First-principles data

1. Hf2CN (space group Pmm2), S substituting for N (site 3 of 4), 1 in 8: vdW-DF2 (remark: doubtful: it includes the strain energy of another functional's geometry) substitution energy 2.32 eV
2. Au2InNi2 (space group C2/c), Hg atom occupying an Au lattice site (next to 2 Au, 2 In and 6 Ni), 1 in 12: AM05 (remark: doubtful: it includes the strain energy of another functional's geometry) substitution energy -0.54 eV
3. As4Au2Ba3Zn2 (space group P-3m1), Cd atom occupying an Au lattice site, 1 in 6: SOGGA (remark: doubtful: it includes the strain energy of another functional's geometry) substitution energy 0.96 eV
4. ordered In0.5Al0.5P (space group Pm), Si atom occupying a P lattice site (site 1 of 6), 1 in 12: HSE (remark: doubtful: it includes the strain energy of another functional's geometry) substitution energy 2.34 eV
5. WAl12 (space group Im-3), Cu substituting for Al, 1 in 48: GGA-PBEsol (remark: doubtful) substitution energy 0.45 eV
6. Cu3Sn (space group P6_3/mmc), Ga atom occupying a Cu lattice site, 1 in 18: r²SCAN (remark: doubtful) substitution energy 0.42 eV
7. Cu2CdGeSe2Te2 (space group C2), Pb substituting for Ge, 1 in 4: PET-OMAD-S (machine-learned potential) substitution energy 0.42 eV
8. 3R-copper aluminum dioxide, Ag atom occupying a Cu lattice site, 1 in 16: r2SCAN+rVV10 (remark: doubtful: it includes the strain energy of another functional's geometry) substitution energy 0.61 eV
9. Co2Hf3Zn3 (space group P31m), Ni atom occupying a Co lattice site, 1 in 6: MACE-MPA-0 (machine-learned potential) substitution energy -0.21 eV
10. HfSe3 (space group P21/m), Pd substituting for Se (site 3 of 3), 1 in 24: N12 (remark: doubtful: it includes the strain energy of another functional's geometry) substitution energy 1.97 eV
11. trititanium aluminide (Ti3Al) (space group I4/mmm), Zn atom occupying an Al lattice site, 1 in 9: LDA (remark: doubtful: it includes the strain energy of another functional's geometry) substitution energy 0.46 eV
12. MoRu5 (space group Amm2), W substituting for Mo, 1 in 6: HSE substitution energy -0.01 eV
13. CoFe4Ga (space group P4/mmm), Zn atom occupying a Ga lattice site, 1 in 4: GGA-PBEsol substitution energy 0.52 eV
14. silver orthothiophosphate (Ag3PS4) (space group Pmn2_1), Cr atom occupying a P lattice site, 1 in 4: MACE-MPA-0 (machine-learned potential) substitution energy -0.33 eV
15. Mn3FeB4 (space group Pm), Pt substituting for Fe, 1 in 4: HSE (remark: doubtful: it includes the strain energy of another functional's geometry) substitution energy 0.40 eV
16. Ca2PtAuN (space group P4/mmm), P substituting for N, 1 in 8: HSE substitution energy 0.17 eV
17. ordered BaCu2Sn0.5Ge1.5 (space group C222), Sb atom occupying a Ge lattice site (4-fold site), 1 in 9: HSE substitution energy -0.55 eV
18. CuPd2Zr (space group Pmmn), Ti atom occupying a Zr lattice site, 1 in 8: r²SCAN substitution energy 0.50 eV
19. AuCuGaSc (space group F-43m), Pd atom occupying a Cu lattice site, 1 in 8: vdW-DF2 substitution energy -0.86 eV
20. Hf2TiCN2 (space group P-3m1), Sn substituting for Hf, 1 in 8: MACE-MPA-0 (machine-learned potential) substitution energy 5.88 eV
21. scheelite-type lanthanum orthoarsenate, Sb atom occupying an As lattice site, 1 in 10: PET-OMat-S (machine-learned potential) substitution energy 0.37 eV
22. lanthanum zinc titanate (La2ZnTiO6) (space group P2_1/c), Sc atom occupying a La lattice site, 1 in 8: PET-OMat-S (machine-learned potential) substitution energy 1.11 eV
23. L21 AlCo2Fe, Ti atom occupying an Al lattice site, 1 in 8: r2SCAN+rVV10 (remark: doubtful) substitution energy 0.12 eV
24. HfTi2GeO8 (space group Cm), Zr substituting for Ti (5-fold site), 1 in 6: vdW-DF-C09 (remark: doubtful: it includes the strain energy of another functional's geometry) substitution energy -0.72 eV